First-principles data

| compound | space group | method | result |
|---|---|---|---|
| Cr4BeCuS8 | #216 | r2SCAN | electrons per atom (filled shells, Cu 3d) 9.6; band centre from the Fermi level (filled shells, Cu 3d) -2.25 eV; electrons per atom (filled shells, Cr 3d) 4.7; band centre from the Fermi level (filled shells, Cr 3d) -2.34 eV; electrons per atom (filled shells, S 3p) 4.7; band centre from the Fermi level (filled shells, S 3p) -3.37 eV |
| C7H10ClN | #29 | r²SCAN with spin–orbit coupling | valence spin splitting 1 meV; conduction spin splitting 0.00 meV |